DFT-PBEsol predicts that lanthanum yttrium tantalum oxide (LaYTa2O8) (P2) has a CBM effective mass of 1.68 mₑ.